At the r2SCAN ΔSCF on r2SCAN+rVV10 geometries level, a Ti atom (in C12H21O2Ti; bonded to 2 O and 5 C, and to O of the surface) of the adsorbed product of the step O-H* + Ti(C5Me5)(OMe)3 → O-Ti(C5Me5)(OMe)2* + MeOH on hydroxylated anatase TiO2(001), with 4.7 terminal OH per nm² (coverage 0.78 per nm²) (remark: its lab check passed, but had no case like this; the real surface's full reconstruction is left out; its calibration, in a metal, may not carry over; the product may have lower forms; less sure for a transition metal in a compound) shows a Ti 2p3/2 BE (vs. E_vac of the adsorbate-free surface, one-point calibration to experiment) of 461.95 eV.